First-principles data

Within LDA, Fe2Ni2Pd3Rh (space group Pmmm) is found to have a cell volume per atom of 12.4 Å3/atom.